Computed values

Experiment gives MnCoO3 (ilmenite, R-3) a Curie temperature of 119 °C. r²SCAN predicts that MnCoO3 [C2/m, No. 12] has a Curie temperature TC of 330 K, a MFA critical temperature Tc of 532 K and a spin-wave bandwidth of 109 meV.
r2SCAN+SOC predicts that Ca2CrNbO6 [P21/c] has an orbital moment of Cr for a-axis magnetisation of -0.025 μ_B.
r2SCAN+rVV10 with HSE06 band edges gives a BiAlO3(11-20)/SiC(110) (F-43m) heterostructure (remark: this method missed its lab check) a CBO (BiAlO3 relative to SiC) of -0.56 eV.
r2SCAN+SOC predicts that NiCr3B3 [Cmcm, No. 63] has a MAE density of 0.24 MJ/m³ and a MCA energy of 0.030 meV per magnetic atom.